Simulation summary

r2SCAN gives hexagonal Sr₂LaAg₆ (P6/mmm, No. 191) a Fermi-level DOS projected onto Sr 4d orbitals (per eV per Sr atom) of 0.51, a Fermi-level DOS projected onto La 5d orbitals (per eV per La atom) of 1.23, a Fermi-level DOS projected onto La 4f orbitals (per eV per La atom) of 0.14 and a Fermi-level DOS projected onto Ag 4d orbitals (per eV per Ag atom) of 0.028.
r2SCAN+rVV10 predicts that monoclinic TiNb₂Te₂Se₄ (Cm, No. 8) has a Fermi-level DOS projected onto Ti 3d orbitals (per eV per Ti atom) of 0.50, a Fermi-level DOS projected onto Nb 4d orbitals (per eV per Nb atom) of 0.99, a Fermi-level DOS projected onto Te 5s orbitals (per eV per Te atom) of 0.001, a Fermi-level DOS projected onto Te 5p orbitals (per eV per Te atom) of 0.15 and a Fermi-level DOS projected onto Se 4p orbitals (per eV per Se atom) of 0.11.